r2SCAN predicts that a neutral N vacancy defect (site 3 of 6) in NbTi4ZrN6 (P3m1) (simulation box of 48 atoms) (remark: doubtful: the cells may differ in a second way, such as a distortion that only some of them made, so their differences needn't come from the stated change) has a largest displacement magnitude among host-lattice atoms of 0.125 angstrom.

r2SCAN gives a neutral F interstitial in ordered Sn0.4375Si0.0625Ge0.5 (P1) (simulation box of 32 atoms) a largest displacement magnitude among host-lattice atoms of 0.408 angstrom.

r2SCAN predicts that neutral Cu on the S site in pyrite CuS2 (simulation box of 24 atoms) has a largest displacement magnitude among host-lattice atoms of 0.154 angstrom.

r2SCAN gives a neutral H interstitial in Ir6WNb (P-6m2) (simulation box of 24 atoms) a largest displacement magnitude among host-lattice atoms of 0.077 angstrom.

HSE06 gives a neutral O interstitial in Ca2RbCl5 (Immm) (simulation box of 32 atoms) a largest displacement magnitude among host-lattice atoms of 0.512 angstrom.

r2SCAN predicts that a neutral native La interstitial in Pd7La (Fm-3m) (simulation box of 32 atoms) has a largest displacement magnitude among host-lattice atoms of 1.147 angstrom.

r2SCAN+rVV10 predicts that a neutral native Pt interstitial in Pd3PtSe8 (C2/m) (simulation box of 36 atoms) has a largest displacement magnitude among host-lattice atoms of 2.474 angstrom.

r2SCAN gives a neutral S interstitial in CsVS2O8 (P-3) (36-atom cell) a largest displacement magnitude among host-lattice atoms of 1.465 angstrom.

PBEsol gives a neutral native La interstitial in Cr4LaSe8 (R-3m) (simulation box of 26 atoms) a largest displacement magnitude among host-lattice atoms of 0.100 angstrom.

r2SCAN predicts that a neutral Al interstitial in Pt2NiAl3 (R3m) (24-atom cell) has a largest displacement magnitude among host-lattice atoms of 2.341 angstrom.

r2SCAN gives a neutral O interstitial in TlNaK2I4 (P2/m) (simulation box of 32 atoms) a largest displacement magnitude among host-lattice atoms of 0.535 angstrom.

r2SCAN gives a neutral H interstitial in Ba2HgAsBi (Cc) (simulation box of 30 atoms) a largest displacement magnitude among host-lattice atoms of 0.405 angstrom.

r2SCAN gives a neutral native Te interstitial in CuKTe (P6_3/mmc) (simulation box of 24 atoms) a largest displacement magnitude among host-lattice atoms of 1.331 angstrom.

PBEsol predicts that a neutral O vacancy defect (site 2 of 2) in BiBaO3 (R3) (simulation box of 30 atoms) has a largest displacement magnitude among host-lattice atoms of 1.937 angstrom.

r2SCAN gives a neutral Ge interstitial in PdNi7Ge2Si6 (Pm) (32-atom cell) a largest displacement magnitude among host-lattice atoms of 2.144 angstrom.

r2SCAN+D3(BJ) predicts that a neutral Li interstitial in Sb3AsTe3 (C2/m) (simulation box of 42 atoms) has a largest displacement magnitude among host-lattice atoms of 0.166 angstrom.

r2SCAN gives a neutral Sn vacancy in La4Ga3Sn (Pmm2) (32-atom cell) a largest displacement magnitude among host-lattice atoms of 0.094 angstrom.

r2SCAN predicts that a neutral B interstitial in ZnSc2Y (P4/mmm) (simulation box of 32 atoms) has a largest displacement magnitude among host-lattice atoms of 0.252 angstrom.

r2SCAN predicts that a neutral In interstitial in NaScIn2Cl6 (R3) (30-atom cell) has a largest displacement magnitude among host-lattice atoms of 0.910 angstrom.

HSE06 gives a neutral native Cd interstitial in CdAg3KC6N6 (P312) (simulation box of 34 atoms) a largest displacement magnitude among host-lattice atoms of 0.130 angstrom.

r2SCAN predicts that a neutral He interstitial in FeHf2Si2 (C2/m) (simulation box of 30 atoms) has a largest displacement magnitude among host-lattice atoms of 0.131 angstrom.

r2SCAN gives a neutral B interstitial in Ru5Mo2W (Fmm2) (simulation box of 32 atoms) a largest displacement magnitude among host-lattice atoms of 0.140 angstrom.

r2SCAN predicts that a neutral native Mn interstitial in FeMn4Ge3 (P-31m) (simulation box of 32 atoms) (remark: doubtful: the result may have an error that comes from the set-up or the analysis) has a largest displacement magnitude among host-lattice atoms of 1.683 angstrom.

r2SCAN predicts that a neutral F interstitial in Bi3TlCs4 (Pmm2) (simulation box of 32 atoms) has a largest displacement magnitude among host-lattice atoms of 0.450 angstrom.